| Compound | Space group | Functional | Real part of the dielectric function at 633 nm | Imaginary part of the dielectric function at 633 nm |
|---|---|---|---|---|
| La2MgPd3Sb4 | P-4m2, #115 | r2SCAN meta-GGA | 6.3 | 17 |
| MgZnAl3 | P2_1/m, #11 | r2SCAN meta-GGA | -41 | 26 |
| NiPtZn2 | I4/mmm, #139 | r2SCAN meta-GGA | -5.8 | 16 |
| pentacopper silicide | Cmmm, #65 | r2SCAN meta-GGA | -10 | 6.4 |
| CoPdGe4 | R-3m, #166 | r2SCAN meta-GGA | -1.8 | 19 |
| Ba2Zn3Al4Ge | P-4m2, #115 | r2SCAN meta-GGA | -2.3 | 23 |
| Pd3PtSe4 | P4_2/m, #84 | r2SCAN meta-GGA | 4.4 | 18 |
| Sc2RhPd5 | Pbam, #55 | r2SCAN meta-GGA | 15 | 17 |
| Hf2Cu2Sn | Cmmm | r2SCAN meta-GGA | 4.5 | 23 |
| IrPd2Pt3 | C2/m, #12 | r2SCAN meta-GGA | -26 | 23 |
| Ca2Ir | C2/m, #12 | r2SCAN meta-GGA | 1.2 | 13 |
| Sc2PdIn8 | P4/mmm, #123 | r2SCAN meta-GGA | -11 | 30 |
| MgZr2In2 | P4/mbm, #127 | r2SCAN meta-GGA | -1.2 | 16 |
| Ni12GaB5 | Immm, #71 | r2SCAN meta-GGA | -6.4 | 22 |
| Li2Fe3PtO8 | R-3m, #166 | r²SCAN+U | 5.9 | 0.91 |
| Zr4AgN2 | Cmcm | r2SCAN meta-GGA | 1.2 | 18 |
| CaPd5Bi2 | I4/mmm, #139 | r2SCAN meta-GGA | -8.3 | 23 |
| Sc2PdIn | P4/mmm, #123 | r2SCAN meta-GGA | 0.02 | 12 |
| Ag5InGa2 | Immm, #71 | r2SCAN meta-GGA | -25 | 16 |
| ScAg6Zn5 | Cmmm, #65 | r2SCAN meta-GGA | -16 | 22 |
| Sr2Pd2Au15 | R-3m, #166 | r2SCAN meta-GGA | -8.0 | 15 |
| LaNiAg | Cmcm, #63 | r2SCAN meta-GGA | -1.5 | 16 |
| Y2Zn4Al3 | Cmce | r2SCAN meta-GGA | -7.1 | 23 |
| CaRh2Ga3 | Cmcm, #63 | r2SCAN meta-GGA | -4.3 | 12 |
| Pd12AlBi3 | P4/mmm, #123 | r2SCAN meta-GGA | -4.3 | 37 |
| CoGaSn2Te | P4/mmm, #123 | r2SCAN meta-GGA | 28 | 32 |
| YAu4Zn6 | P-6m2 | r2SCAN meta-GGA | -17 | 19 |
| LaY5Rh6 | Immm, #71 | r2SCAN meta-GGA | -3.9 | 10 |
| SrPd2As2 | I4/mmm, #139 | r2SCAN meta-GGA | -2.9 | 7.8 |
| Ca3Pd6Bi5 | Immm, #71 | r2SCAN meta-GGA | -4.6 | 12 |
| Co3Ir | I4/mmm, #139 | r2SCAN meta-GGA | -7.0 | 26 |
| Mg3Ga13 | Amm2, #38 | r2SCAN meta-GGA | -52 | 23 |